## Pd₄Cu₃Sb in Pmma, #51
r2SCAN results
Pd 4d partial density of states at the Fermi level per eV per Pd atom: 0.23
Cu 3d partial density of states at the Fermi level per eV per Cu atom: 0.13
Sb 5s partial density of states at the Fermi level per eV per Sb atom: 0.065
Sb 5p partial density of states at the Fermi level per eV per Sb atom: 0.50